Calculated properties

the surface reaction NH3_ads + O_ads → NH2_ads + OH_ads on Al-terminated Al3Ta(110) was studied in harmonic transition-state theory on optB88-vdW//rev-vdW-DF2 (remark: the same calculation in rev-vdW-DF2 missed its lab check on barriers), where its log10(kf/s⁻¹) at 200 °C, per site at unit coverages equals 7.7, its log10(kf/s⁻¹) at 300 °C, per site at unit coverages equals 8.4, its log10(kf/s⁻¹) at 400 °C, per site at unit coverages equals 8.8 and its log10 kb (s⁻¹ per site, unit coverages) at 300 °C equals 7.4.
Within ωB97M-V/C-PCM//B3LYP-D4, the conversion of H3PO4 and Ga(OH)2(AsH2)(H2O) to P(O)(OH)2(OGa(OH)2(H2O)) and AsH3 in aqueous medium (pure water as a continuum only, non-dissociated solutes at 1 mol/L) (remark: checked against only a few measurements) is found to have a Gibbs free energy of reaction at 25 °C of -44.6 kJ mol⁻¹.